Simulation summary

reaction Rh(cod)(Cp)* → Rh(Cp)* + cod* on Rh(111) precovered with 10.2 H per nm², 1.57 nm² cell, cod: 1,5-cyclooctadiene by harmonic transition-state theory on optB88-vdW//rev-vdW-DF2 (remark: the same calculation in rev-vdW-DF2 missed its lab check on clean surfaces' barriers; any barrier to entering the layer is left out; DFT didn't follow the whole path; may be too fast, as any rise to the separated fragments isn't counted) => log10 of the reactive sticking coefficient at 300 °C, neglecting site blocking by the layer -4.8
Ru(acac)3(ads) → Ru(CH₃C(O)CHC(CH₂)O)(acac)2(ads) + H(ads) on O-precovered Ru(10-15) (5.9 O/nm²), 1.69 nm² cell, acac: acetylacetonate by harmonic transition-state theory on RPBE//rev-vdW-DF2 (remark: the layer rearranges into a higher form than its reference, and a lower one may exist; the search may have missed a lower arrangement of the layer; may be too fast, as any rise to the separated fragments isn't counted) => log10 of the reactive sticking coefficient at 300 °C, neglecting site blocking by the layer -30.6
reaction N2H4* → 2 NH2* on Mo(110) precovered with 1.1 PhMe per nm², 1.75 nm² cell by harmonic transition-state theory on rev-vdW-DF2 (remark: this method missed its lab check on clean surfaces' barriers; any barrier to entering the layer is left out) => log10 of the reactive sticking coefficient at 300 °C, neglecting site blocking by the layer 0.0
reaction Co(iPr-dad)2* → Co(iPr-dad)* + iPr-dad* on Co/Si-terminated CoSi(100) precovered with 5.1 Cl per nm², 1.56 nm² cell, iPr-dad: 1,4-diisopropyl-1,4-diazabutadiene by harmonic transition-state theory on RPBE//rev-vdW-DF2 (remark: the barrier may be far too high, as the path may not begin at the reactant's lowest pose; the surface itself rearranges; the layer rearranges into a higher form than its reference, and a lower one may exist; a lower path may have been missed; DFT didn't follow the whole path; may be too fast, as any rise to the separated fragments isn't counted) => log10 of the reactive sticking coefficient at 300 °C, neglecting site blocking by the layer -45.5
CO₂* → CO* + O* step on an Ir(211) surface pre-dosed with 7.3 CO per nm², 1.09 nm² cell by harmonic transition-state theory on RPBE//rev-vdW-DF2 (remark: the layer has a lower arrangement that the search missed; the barrier may be too high, as the path starts above the reactants' lowest state; counts from the reactant's rearranged layer) => log10 of the reactive sticking coefficient at 300 °C, neglecting site blocking by the layer -17.4
the reaction SiCl4* → SiCl3* + Cl* on Si-terminated tetragonal MoSi2(112) precovered with 5.6 I per nm², 1.24 nm² cell by harmonic transition-state theory on optB88-vdW//rev-vdW-DF2 (remark: the same calculation in rev-vdW-DF2 missed its lab check on clean surfaces' barriers; the barrier may be too high, as the path starts above the reactants' lowest state; the surface itself rearranges; the layer rearranges into a higher form than its reference, and a lower one may exist; the search may have missed a lower arrangement of the layer; may be too fast, as any rise to the separated fragments isn't counted) => log10 of the reactive sticking coefficient at 300 °C, neglecting site blocking by the layer -19.3
the reaction Ti(N(CH3)2)3(Cp)* → Ti(cyclo[CCHCHCHCH])(N(CH3)2)3* + H* on Si-terminated C54-TiSi2(111) precovered with 13.2 H per nm², 1.82 nm² cell by harmonic transition-state theory on optB88-vdW//rev-vdW-DF2 (remark: the same calculation in rev-vdW-DF2 missed its lab check on clean surfaces' barriers; the layer has a lower arrangement that the search missed; the surface itself rearranges; counts from the reactant's rearranged layer; the top may be too high, as its layer is in a higher form than the reactant's; the search may have missed a lower arrangement of the layer; may include a further rebuilding of the surface; may be too fast, as any rise to the separated fragments isn't counted) => log10 of the reactive sticking coefficient at 300 °C, neglecting site blocking by the layer -11.2
elementary step Ni(PF₃)₄* → Ni(PF₃)₃* + PF₃* on NiAl(110) (Al/Ni termination) precovered with 4.9 Al(CH₃) per nm², 1.64 nm² cell by harmonic transition-state theory on rev-vdW-DF2 (remark: this method missed its lab check on clean surfaces' barriers; any barrier to entering the layer is left out; only an estimate, as no saddle converged) => log10 of the reactive sticking coefficient at 300 °C, neglecting site blocking by the layer -6.3
the reaction SiH2Cl2* → SiHCl2* + H* on Si-terminated IrSi(011) (axes b < a < c) precovered with 19.1 Ir per nm², 1.57 nm² cell by harmonic transition-state theory on rev-vdW-DF2 (remark: this method missed its lab check on clean surfaces' barriers; the saddle is mainly another motion than the bond's breaking) => log₁₀ of the surface reaction probability per collision from the gas phase at 300 °C 0.0